triclinic C<sub>14</sub>H<sub>18</sub>N<sub>2</sub>Ni<sub>2</sub>O<sub>14</sub> (P-1, No. 2); r2SCAN+U+rVV10; electron density of states mass: 16 m_e; effective density of conduction states at 300 K: 1.6e+21 per cm³; distance to the next conduction band of its spin: 0.45 eV; hole mass: 15 m_e; hole mass within layers: 13 m_e; hole density of states mass: 7.8 m_e
tetragonal Pd<sub>15</sub>AlSn<sub>4</sub> (P4/mmm, No. 123); r²SCAN; states at the Fermi level: 0.49 per eV per atom
rhombohedral K<sub>2</sub>TlGa<sub>3</sub>F<sub>12</sub> (R-3m, No. 166); r²SCAN; formation energy: -2.87 eV per atom
monoclinic Mg<sub>2</sub>ZnAl<sub>3</sub> (Cm, No. 8); r²SCAN; volume: 18.8 Å³ per atom
monoclinic Hf<sub>4</sub>Ni<sub>2</sub>AsP (Pm, No. 6); r²SCAN; mean interband ε2 from 800 to 2500 nm: 34
orthorhombic NaGaSiS<sub>4</sub> (Cmcm, No. 63); r²SCAN; electrons per atom (filled shells, Ga 4s): 0.9; band centre from the valence band top (filled shells, Ga 4s): -7.69 eV; electrons per atom (filled shells, Ga 4p): 1.6; electrons per atom (filled shells, Si 3p): 2.1; electrons per atom (filled shells, S 3p): 4.7; band centre from the valence band top (filled shells, S 3p): -2.61 eV
DyScO2Se (P21/m); HSE (remark: 4f levels left out); calculated least direct gap: 3.80 eV
triclinic PbC<sub>4</sub>NH<sub>5</sub>S<sub>2</sub> (P-1, No. 2); r2SCAN shifted to the HSE06 gap; refractive index at 589 nm (at 45° from b): 2.11; refractive index at 589 nm (at 19° from a): 2.32; refractive index at 589 nm (nearly perpendicular to the ab plane): 2.49